First-principles data

formula & symmetry & theory & energy of formation [eV/atom] \\
\hline
AgZn2BO4 & Pmn21 & DFT (r2SCAN) & -1.64 \\
YAB (YAl$_{3}$B$_{4}$O$_{12}$) & R32 & r²SCAN+rVV10 & -3.13 \\
K2TeO3 & P-3 & DFT (r2SCAN) & -1.64 \\
SnCdAg$_{2}$Te$_{4}$ & I$\bar{4}$2m & r²SCAN+rVV10 & -0.22 \\
ZrBaN$_{2}$ & P4/nmm & DFT (r2SCAN) & -1.53 \\
GeSiTe3 & P-31m & r²SCAN+D4 & -0.06 \\
Au$_{3}$Sr$_{2}$As & Imm2 & DFT (r2SCAN) & -0.90 \\
RuK$_{2}$Cl$_{6}$ & C2/m & DFT (r2SCAN) & -1.48 \\